Compound & Space group & Case & Method & Remark & Result \\
\hline
Ti3LiAl2 & Cmmm & - & DFT (r2SCAN) & - & density 3.518 g/cm³; mean distance to the nearest neighbour 2.819 Å; lattice constant a 4.020 Å; lattice constant b 12.12 Å; lattice constant c 3.962 Å; mean distance from the Li site to its 12 nearest neighbours 2.837 Å \\
MgYLa2O & P4/mmm & - & hybrid DFT (HSE06) & doubtful: it includes the strain energy of another functional's geometry & energy of formation -1.24 eV per atom \\
LuScIn4S8 & C2/m & - & hybrid DFT (HSE06) & - & energy of formation -1.11 eV per atom \\
ordered SnS$_{0.5}$Se$_{0.5}$Te & P3m1, no. 156 & - & rVV10 & without LO-TO splitting & top optical phonon 229 cm⁻¹ \\
intermetallic Mg$_{3}$Pt$_{2}$Au & P4/mmm, no. 123 & -1.5% biaxial strain in the (110) plane & DFT (r2SCAN) & without LO-TO splitting & top optical phonon 327 cm⁻¹ \\
hafnium rhodium platinum silicide HfRhPtSi & I$\bar{4}$m2, no. 119 & - & DFT (PBEsol) & doubtful & Drude plasma energy (in the basal plane) 3.833 eV; Drude plasma energy (along c) 4.729 eV; resistivity times mean free path, ρλ (in the basal plane) 13.03 10⁻¹⁶ Ω m² \\
PbCs$_{2}$BrI$_{3}$ & Immm, no. 71 & - & hybrid DFT (HSE06) & - & calculated band gap 2.47 eV \\
ordered Nb$_{0.5}$Ta$_{0.5}$S$_{1.5}$Se$_{0.5}$ & P3m1, no. 156 & - & rVV10 & without LO-TO splitting & top optical phonon 364 cm⁻¹ \\
Zn$_{6}$S$_{5}$Se & P3m1, no. 156 & - & PET-MAD-S 1.6 (machine-learned potential) & - & mean lattice thermal conductivity at 300 K 17.96 W/(m K); lattice thermal conductivity across the c axis at 300 K 19.12 W/(m K); lattice thermal conductivity along the c axis at 300 K 15.63 W/(m K); mean lattice thermal conductivity at 300 K with a single isotope of each element 19.05 W/(m K) \\
lithium yttrium palladium germanide LiYPdGe & F$\bar{4}$3m, no. 216 & - & DFT (r2SCAN) & - & density 6.674 g/cm³; mean distance to the nearest neighbour 2.811 Å; lattice constant a 6.492 Å; mean distance from the Ge site to its 8 nearest neighbours 2.811 Å \\
Ag2CdSiS4 & Pmn21 & +2.4% biaxial strain in the (010) plane, other dimensions held & DFT (r2SCAN) & - & energy relative to the unstrained cell 10.20 meV/atom; mean in-plane stress, positive in tension 2.921 GPa \\
MoSi & Pm-3m & - & HSEsol & without LO-TO splitting & top optical phonon 292 cm⁻¹ \\